{"compound": "the gas-phase dissociative electron attachment e⁻ + BHEt2 → BEt2 + H⁻", "method": "PBE0-D3(BJ)//ωB97X-D3(BJ)", "remark": "not checked against measurements", "thermochemical threshold at 0 K [eV]": 3.63}
{"compound": "the gas-phase dissociative ionization e⁻ + GaF3(thf) → GaF3⁺ + THF + 2 e⁻", "system": "thf: tetrahydrofuran", "method": "ωB97M-V//ωB97X-D3(BJ)", "remark": "not checked against measurements", "thermochemical threshold at 0 K [eV]": 15.25}
{"compound": "the gas-phase dissociative electron attachment e⁻ + Se(vinyl)Cl → SeCl + C2H3⁻", "method": "B2GP-PLYP-D3(BJ)//ωB97X-D3(BJ)", "remark": "not checked against measurements", "thermochemical threshold at 0 K [eV]": 2.43}
{"compound": "capture of a free electron by vapor-phase MnBr(CO)3 with dissociation to MnBr(CO)2⁻ + CO", "method": "B2GP-PLYP-D3(BJ)//ωB97X-D3(BJ)", "remark": "not checked against measurements; the double hybrid and the other functionals disagree; a ground state's spin is unsure", "thermochemical threshold at 0 K [eV]": 0.18}
{"compound": "the gas-phase dissociative electron attachment e⁻ + InMe2(NEt2) → InMe2 + NEt2⁻", "method": "ωB97M-V//ωB97X-D3(BJ)", "remark": "not checked against measurements", "thermochemical threshold at 0 K [eV]": 2.00}
{"compound": "gas-phase ion-pair formation e⁻ + FeCpH → FeH⁺ + Cp⁻ + e⁻", "method": "CCSD(T)//ωB97X-D3(BJ)", "remark": "not checked against measurements", "thermochemical threshold at 0 K [eV]": 9.66}
{"compound": "electron-induced heterolysis SeO(OH)2 → SeO(OH)⁺ + OH⁻ in the gas phase", "method": "r2SCAN-D4//ωB97X-D3(BJ)", "remark": "not checked against measurements", "thermochemical threshold at 0 K [eV]": 10.20}
{"compound": "gas-phase electron-impact dissociative ionization GaCl3(C2H4) + e⁻ → C2H4⁺ + GaCl3 + 2e⁻", "method": "r2SCAN-D4//ωB97X-D3(BJ)", "remark": "not checked against measurements", "thermochemical threshold at 0 K [eV]": 10.65}
{"compound": "gas-phase dissociative electron attachment e⁻ + Zr(NMe2)3 → Zr(NMe2)2 + NMe2⁻", "method": "r2SCAN-D4//ωB97X-D3(BJ)", "remark": "not checked against measurements; a ground state's spin is unsure", "thermochemical threshold at 0 K [eV]": 3.31}
{"compound": "gas-phase EI fragmentation pathway MoCl2Br3 + e⁻ → MoClBr3 + Cl⁺ + 2e⁻", "method": "CCSD(T)//ωB97X-D3(BJ)", "remark": "not checked against measurements; some of this molecule's thresholds have a large triples correction", "thermochemical threshold at 0 K [eV]": 14.75}
{"compound": "gas-phase dissociative ionization e⁻ + IrCp(CO)(py) → Ir(CO)(py) + Cp⁺ + 2 e⁻", "system": "py: pyridine", "method": "PBE0-D3(BJ)//ωB97X-D3(BJ)", "remark": "not checked against measurements", "thermochemical threshold at 0 K [eV]": 11.35}
{"compound": "gas-phase dissociative electron attachment e⁻ + HfCl2(NMe2)2 → HfCl(NMe2)2 + Cl⁻", "method": "ωB97M-V//ωB97X-D3(BJ)", "remark": "not checked against measurements", "thermochemical threshold at 0 K [eV]": 1.94}
{"compound": "gas-phase dissociative electron attachment e⁻ + WOCl4(NCMe) → WOCl3(NCMe) + Cl⁻", "system": "NCMe: acetonitrile", "method": "ωB97M-V//ωB97X-D3(BJ)", "remark": "not checked against measurements", "thermochemical threshold at 0 K [eV]": -1.21}
{"compound": "gas-phase ion-pair formation e⁻ + SiH3Me → SiH3⁺ + CH3⁻ + e⁻", "method": "PBE0-D3(BJ)//ωB97X-D3(BJ)", "remark": "not checked against measurements", "thermochemical threshold at 0 K [eV]": 11.93}
{"compound": "electron-induced dipolar dissociation of gaseous CFCl2 into Cl⁻ and CFCl⁺", "method": "r2SCAN-D4//ωB97X-D3(BJ)", "remark": "not checked against measurements", "thermochemical threshold at 0 K [eV]": 9.07}
{"compound": "gas-phase dissociative ionization e⁻ + CrO2H(OiPr) → CrO2H⁺ (rearranged) + OiPr + 2 e⁻", "method": "r2SCAN-D4//ωB97X-D3(BJ)", "remark": "not checked against measurements; the double hybrid and the other functionals disagree", "thermochemical threshold at 0 K [eV]": 11.66}